{"formula": "tetragonal Co-Cu-Al compound Co3CuAl4", "sg": "P4/mmm", "case": "neutral Co-site vacancy (V_Co) (site 2 of 2), calculated in a cell of 32 atoms", "xc": "WC", "density of states within about 0.4 eV of the Fermi level [states/eV per atom]": 0.432}
{"formula": "trigonal Ga4S3Te", "sg": "P3m1", "xc": "DSH", "computed widest gap near the Fermi level [eV]": 1.413, "computed gap between filled and empty levels [eV]": 1.413}
{"formula": "monoclinic tungsten(VI) oxide", "sg": "P21/c", "case": "W-site Co (Co_W) (site 1 of 2), 1/8 substitution", "xc": "r2SCAN", "remark": "doubtful: it includes the strain energy of another functional's geometry", "substitution energy [eV]": 9.16}
{"formula": "orthorhombic Hf-Zn compound Hf5Zn", "sg": "Cmmm", "xc": "PBEsol", "remark": "without LO-TO splitting", "highest zone-center phonon [cm⁻¹]": 148}
{"formula": "orthorhombic strontium gold phosphide (SrAuP)", "sg": "Immm", "case": "P-site Sb (Sb_P), 1/8 substitution", "xc": "r2SCAN", "remark": "doubtful", "density of states within about 0.4 eV of the Fermi level [states/eV per atom]": 0.095}
{"formula": "trigonal Nb-Mn-Ru compound NbMn8Ru3", "sg": "P3m1", "case": "neutral Ru-site vacancy (V_Ru) (next to 12 Mn, 3 Nb and 1 Ru), 36-atom host supercell, chemical potentials taken from the elemental phases", "xc": "r²SCAN+rVV10", "formation energy [eV]": 3.80}
{"formula": "trigonal Sc-Hf-Ir compound Sc2HfIr2", "sg": "P-3m1", "case": "(11-20) surface plane, film 6.7 angstroms in thickness", "xc": "vdW-DF3-opt2", "density of states within about 0.2 eV of the Fermi level [states/eV per atom]": 0.897}
{"formula": "MgY2Al", "sg": "P4/mmm", "case": "Sn substituting for Al, 1 in 8", "xc": "r2SCAN", "lattice constant a [Å]": 5.201, "lattice constant c [Å]": 3.741, "mean distance from the doped site to its 8 nearest neighbours [Å]": 3.260, "change in volume per atom [%]": 0.474}
{"formula": "Zr4NS", "case": "(110) film, about 8 Å thick ({100} on the underlying tetragonal axes), with Te for the outermost S", "xc": "PBEsol", "work function [eV]": 3.38}
{"formula": "rhombohedral magnesium titanium nitride (MgTiN2)", "sg": "R-3m", "case": "(11-20) surface plane, film 7.5 angstroms in thickness", "xc": "HISS", "computed smallest direct gap [eV]": 2.120}
{"formula": "orthorhombic Bi2ClISe2", "sg": "Pmn21", "xc": "WC", "remark": "doubtful: it includes the strain energy of another functional's geometry", "energy of mixing from BiSeI and BiSeCl in the Pnma structure [meV/atom]": 16.80}
{"formula": "orthorhombic barium lead titanium oxide (BaPbTi2O6)", "sg": "Amm2", "case": "Pb-site In (In_Pb), 1/4 substitution", "xc": "HSE06", "lattice constant a [Å]": 3.856, "lattice constant b [Å]": 7.723, "lattice constant c [Å]": 9.109, "mean distance from the doped site to its 8 nearest neighbours [Å]": 2.612, "change in volume per atom [%]": 1.187}
{"formula": "tetragonal barium tin germanide (BaSn2Ge2)", "sg": "I4/mmm", "case": "neutral antisite Ge on the Sn sublattice (Ge_Sn), 25-atom host supercell, chemical potentials taken from the elemental phases", "xc": "rev-vdW-DF2", "remark": "doubtful: it includes the strain energy of another functional's geometry", "formation energy [eV]": -0.03}
{"formula": "trigonal scandium cobalt zinc germanide (ScCo2ZnGe2)", "sg": "P-3m1", "case": "(11-20) surface plane, film 5.9 angstroms in thickness", "xc": "PBEsol", "surface energy [J/m²]": 1.78}
{"formula": "cubic barium calcium ruthenium oxide (Ba2CaRuO6)", "sg": "Fm-3m", "case": "(110) surface plane, film 11.7 angstroms in thickness", "xc": "PBEsol", "remark": "not the ground state", "magnetic moment [μB per atom]": 0.20}
{"formula": "Pd14ZnAs", "sg": "Amm2", "case": "neutral Zn-on-Pd antisite (site 1 of 7), 32-atom cell, from the pure elements", "xc": "OFR2", "remark": "doubtful: it includes the strain energy of another functional's geometry", "formation energy [eV]": -1.34}
{"formula": "Ti2Si", "sg": "P-62m", "xc": "r2SCAN", "formation energy [eV per atom]": -0.72}
{"formula": "rhombohedral Ni-Cu-Al compound NiCu4Al2", "sg": "R3m", "case": "(11-20) surface plane, film 4.0 angstroms in thickness", "xc": "HSE06", "remark": "doubtful: it includes the strain energy of another functional's geometry", "surface energy [J/m²]": 1.51}
{"formula": "monoclinic calcium magnesium rhodium germanide (CaMgRh2Ge2)", "sg": "C2/m", "xc": "r2SCAN", "lattice constant a [Å]": 7.382, "lattice constant b [Å]": 4.262, "lattice constant c [Å]": 6.959}
{"formula": "tetragonal Fe-Ir compound FeIr3", "sg": "P4/mmm", "case": "Fe-site Pd (Pd_Fe), 1/8 substitution", "xc": "r2SCAN", "remark": "doubtful", "net spin moment of the cell [μB]": 4.196}
{"formula": "MgRuO4", "sg": "P2/c", "xc": "MACE-MPA-0 (machine-learned potential)", "formation energy [eV per atom]": -1.57}
{"formula": "trigonal Ag-In compound Ag9In5", "sg": "P3m1", "xc": "r2SCAN", "formation energy [eV per atom]": 0.06}
{"formula": "tetragonal Mg2P4SiSn", "sg": "I-4", "xc": "r²SCAN+rVV10", "volume [Å³ per atom]": 22.7}
{"formula": "Hf2S3Se", "sg": "Pm", "case": "neutral S interstitial, 24-atom cell", "xc": "r²SCAN+D3(BJ)", "largest shift of a host atom [Å]": 1.062}
{"formula": "tetragonal Ba2La2N10TiZr3", "sg": "I4mm", "xc": "r2SCAN", "formation energy [eV per atom]": -1.36}
{"formula": "monoclinic yttrium holmium cesium selenide (Y2HoCs3Se6)", "sg": "C2/m", "xc": "PBEsol", "formation energy [eV per atom]": -1.74}
{"formula": "tetragonal tantalum tungsten vanadium carbide (Ta2W2VC5)", "sg": "I4/mmm", "xc": "PBEsol", "lowest optical phonon at the zone centre (negative if imaginary) [cm⁻¹]": 88.16}
{"formula": "VGeO4", "sg": "I41md", "xc": "r2SCAN", "density [g/cm³]": 5.413, "mean distance to the nearest neighbour [Å]": 1.884, "lattice constant a [Å]": 6.243, "lattice constant c [Å]": 5.906, "mean distance from Ge to its 6 nearest neighbours [Å]": 1.894, "mean distance from V to its 6 nearest neighbours [Å]": 1.930}
{"formula": "orthorhombic V-Mo compound VMo11", "sg": "Immm", "xc": "PBEsol", "bulk modulus [GPa]": 275}
{"formula": "monoclinic Cd2S2SeZn", "sg": "Cm", "case": "neutral antisite Cd on the Zn sublattice (Cd_Zn) (site 1 of 2), calculated in a cell of 24 atoms", "xc": "rev-vdW-DF2", "computed widest gap near the Fermi level [eV]": 0.743, "computed gap between filled and empty levels [eV]": 0.743}
{"formula": "tetragonal N2Nb3O", "sg": "P4/mmm", "xc": "PBEsol+DMFT", "largest lasting moment of a d shell in the paramagnet [μB]": 0.088, "largest instantaneous moment of a d shell [μB]": 1.608, "mass enhancement of the quasiparticles": 1.097}
{"formula": "gamma-CuI", "sg": "F-43m", "case": "(110) surface, 8.4 Å film", "measured": "CuI (F-43m): electron affinity = 2.1 eV", "xc": "BLYP", "electron affinity [eV]": 2.66}